* InGaZnO4 in a low-density amorphous state at 5.24 g/cm³, Ga atom (bonded to 4 O; 3.87 Å from the defect) at an O vacancy holding one H (charge +1; as H on metal; the missing O was bonded to 2 Ga and 1 Zn; nearest metals Ga at 1.8 Å, Ga at 2.1 Å, Zn at 2.7 Å, In at 3.6 Å and In at 3.9 Å): r2SCAN (remark: such values missed their lab check; a learned potential made the glass; the sign means little, as η is near 1) ⁷¹Ga C_Q 16.8 MHz, asymmetry parameter of the nuclear quadrupole interaction 0.94